AgNb2B6 (#191) by r2SCAN => E_form -0.23 eV/atom
Mg2Hg3Zn3Te8 (#156) by HSE06 => E_form -0.58 eV/atom
Ti3Al5 (#123) by BEEF-vdW => E_form -0.30 eV/atom
CoNi2InSb (#156) by PBEsol => E_form -0.05 eV/atom
TaVO5 (#2) by r2SCAN => E_form -2.74 eV/atom
BaAg2Si2 (#139) by r2SCAN => E_form -0.27 eV/atom
InAlSe3 (#155) by PBEsol => E_form -0.62 eV/atom
Zr6Al2GaN3 (#12) by PBEsol => E_form -1.18 eV/atom
SrCdO2 (#62) by PBEsol => E_form -1.96 eV/atom
BaAuAs (#187) by rSCAN => E_form -1.03 eV/atom
MgZnZr2Bi2 (#74) by HSE06 => E_form -0.40 eV/atom
BaLuIn2 (#123) by OFR2 (remark: doubtful: it includes the strain energy of another functional's geometry) => E_form -0.47 eV/atom